First-principles data

r²SCAN run on InGaZnO4 (P2/m, monoclinic), complex of nitrogen on the oxygen site and tungsten on the indium site, cation-ordered phase, lowest-total-energy configuration at each defect charge (remark: not checked against measurements) finished: lowest diagonal component of the elastic dipole tensor in its principal axes, for charge state +2 and a Fermi level at the valence band edge (positive if it swells the crystal) = -5.0 eV, elastic dipole tensor, middle principal component, q = +2, E_F at VBM, positive if the defect expands the lattice = -0.5 eV, largest eigenvalue of the defect force-dipole tensor at charge +2, with the Fermi level at the valence band edge (positive when the defect expands the lattice) = 13.4 eV
PBE0-D3(BJ) run on gaseous PtF5 finished: static dipole moment = 1.60 D, highest occupied molecular orbital (HOMO) level = -10.71 eV, calculated ε_LUMO − ε_HOMO = 3.07 eV, zero-point vibration energy = 29.4 kJ/mol, standard molar entropy at 298 K = 359 J/(mol K)
RPBE run on O interstitial at the (101)[010] symmetric tilt GB in θ-CuAl2, 1 solute atom per 0.92 nm² (remark: not checked against measurements; a lower structure of the clean boundary exists) finished: change in Griffith work of interfacial separation per solute atom (Rice-Wang, negative if embrittling), solute kept at the site where cleavage finds it = 0.27 eV
ωB97M-V/SMD//B3LYP-D4 run on intermediate in the aqueous cleavage of the Si-N bond of SiH3-NHSiH3 (a cluster model of hydrogen-rich nitride or polysilazane) by HF with H3O⁺, 3 further explicit waters, etchant at 1 mol/L, its parts already together, associative path; at this point: adduct finished: Wiberg bond order (WBO) of the silicon–nitrogen bond to the leaving group = 0.36, IAO charge on the central Si atom = 1.02 e, net atomic charge of the leaving N from IAO population analysis = -0.94 e, bond order (Wiberg) of the new Si–F linkage = 0.45
r2SCAN+rVV10 run on HBr adsorbed on bare Ru(0001), coverage 0.99 per nm², intact (remark: at best metastable, as a reacted form is lower in r2SCAN+rVV10) finished: energy cost of deforming the surface to its adsorbed geometry = 0.04 eV, deformation energy of the adsorbate = 0.01 eV, E_int between the deformed adsorbate and surface = -0.64 eV, non-local dispersion part of the adsorption energy = -0.23 eV, adsorption-induced change in zero-point energy = 0.02 eV, maximum harmonic frequency of the adsorbate = 2407 cm-1
r2SCAN+rVV10 run on vitreous Al2O3, reaction Al-O + HF → Al-F + H-O of one molecule with one Al-O bond, at one 1.85 Å bond picked for a low transition state, with the attacked Al bonded to 5 O, and the leaving O to 3 Al at angles of 92° and 145° to the bond, before the molecule comes (remark: a learned potential made the glass) finished: attacked-Al Bader charge = 2.51 e, Bader effective charge of the departing O atom = -1.66 e
rev-vdW-DF2 run on (101) surface of α-cristobalite SiO2 with 4.9 Q³ silanols/nm², band of the bend of OH bonded to Si (mixed with the bend of OH bonded to Hf and Si; Si-O stretch of OH bonded to Si; the 2nd highest in wavenumber of 3 such; one mode per cell) at the reacting site after the step O-H* + Hf(OMe)4 → O-Hf(OMe)3* + MeOH, in-plane cell area of 1.6 nm² (remark: such values missed their lab check in r2SCAN+rVV10; the product may have lower forms) finished: harmonic vibrational frequency = 980 cm-1
rev-vdW-DF2//r2SCAN+rVV10 run on MoF6 on substrate-free monolayer h-BN, not dissociated, surface concentration 0.74E14 cm-2 (remark: not checked against measurements) finished: electronic adsorption energy ΔE_ads, exothermic negative = -0.25 eV
r²SCAN run on amorphous oxide of In and Ga in the atomic ratio 2:1, In atom (bonded to 5 O; 3.20 Å from the defect) at interstitial H (charge +1; as a hydroxyl; nearest metals Ga at 2.4 Å, In at 2.7 Å, Ga at 2.8 Å, Ga at 3.0 Å and In at 3.2 Å) (remark: not checked against measurements; a learned potential made the glass; without the cell's charged background, about 0.2 eV higher per unit of positive charge; with the core hole its sign may differ) finished: In 1s BE shift (initial state only) vs. mean In BE of the defect-free film = 0.01 eV, initial-state ΔBE(In 1s) vs. the same atom without the defect = 0.02 eV
harmonic transition-state theory on optB88-vdW//rev-vdW-DF2 run on CH3CHCH2(ads) → CH3CCH2(ads) + H(ads) on Al-terminated γ-TiAl(110) (remark: the same calculation in rev-vdW-DF2 missed its lab check on barriers) finished: log10(k_f/s⁻¹) at 200 °C = 6.3, log10(k_f/s⁻¹) at 300 °C = 7.1, log10(k_f/s⁻¹) at 400 °C = 7.6, log10 of the site-normalized backward rate constant in s⁻¹ at unit coverages, 300 °C = 4.7, log10 of the fraction of gas-phase collisions with the surface that lead to reaction at 300 °C = -5.2
HSE06+rVV10 on r2SCAN+rVV10 geometries run on single Sb atom on suspended single-layer 1H-WS2 with one V_S in the top face, adsorption from the upper side, 80 sheet atoms per supercell finished: highest occupied molecular orbital (HOMO) energy with respect to the vacuum on the atom's side of the sheet = -6.00 eV, LUMO energy referenced to vacuum at the atom-bearing face = -5.40 eV
r²SCAN run on amorphous 1:3:6 indium-gallium-zinc oxide, Zn atom (bonded to 4 O; 3.50 Å from the defect) at an O vacancy holding one H (charge -1; as H on metal; the missing O was bonded to 1 In, 1 Ga and 1 Zn; nearest metals Ga at 2.1 Å, Zn at 2.3 Å, Zn at 3.1 Å, In at 3.4 Å and Zn at 3.5 Å) (remark: such values missed their lab check; a learned potential made the glass; it may ionize in a larger cell; metals trap two of the electrons, and in HSE06 such forms are almost never as stable as charge +1) finished: ⁶⁷Zn NQCC (C_Q) = 20.8 MHz, electric-field-gradient (EFG) asymmetry η = 0.60
ωB97M-V//ωB97X-D3(BJ) run on metathesis reaction ZnCl2 + Si2H6 → ZnHCl + SiH3SiH2Cl in the gas phase (remark: not checked against measurements) finished: enthalpy change of the reaction at 298 K = 22.5 kJ/mol, ΔG_r at 1 bar and 100 °C = 15.7 kJ/mol, ΔG_r at 1 bar and 200 °C = 13.7 kJ/mol, ΔG_r at 1 bar and 300 °C = 11.7 kJ/mol, ΔG_r at 1 bar and 400 °C = 9.6 kJ/mol
r²SCAN run on amorphous HfO2 between W(110) electrodes with 6.2 more O per nm², Hf atom (bonded to 6 O at 2.01 to 2.66 Å and 1 W at 2.92 Å; 2.5 Å into the amorphous HfO2 from the electrode's outer plane) in a stack (remark: one small model of the interface; the stack has a lower, rebuilt form) finished: net atomic charge of Hf from Bader analysis of the ground state = 2.46 e, number of screening electrons drawn onto the core-hole atom in states within roughly 1 eV of the Fermi energy = 0.47
rev-vdW-DF2 run on CO-precovered Rh(111) (6.0 CO per nm²) with adsorbed HCO, in-plane cell area 1.01 nm² finished: q_Bader(ads) = -0.24 e, change in work function due to adsorption = -0.11 eV, maximum harmonic vibrational wavenumber of the adsorbate = 2917 cm-1
harmonic transition-state theory on r2SCAN+rVV10//rev-vdW-DF2 run on the reaction CH3CH* + O* → CH2CH* + OH* on Mo(321) (remark: the same calculation in rev-vdW-DF2 missed its lab check on barriers) finished: lg(k_f/s⁻¹) at 200 °C, site-normalised, unit coverages = 1.3, lg(k_f/s⁻¹) at 300 °C, site-normalised, unit coverages = 3.3, lg(k_f/s⁻¹) at 400 °C, site-normalised, unit coverages = 4.7, log10 of the site-normalized backward rate constant in s⁻¹ at unit coverages, 300 °C = 2.5